DFT results

compound	symmetry	functional	field gradient Vzz (Na) [×10²¹ V/m²]	field gradient Vzz (F) [×10²¹ V/m²]	field gradient's asymmetry (F)
NaOsF$_{6}$	Fm-3m	r2SCAN meta-GGA	0.00	14.5	0.00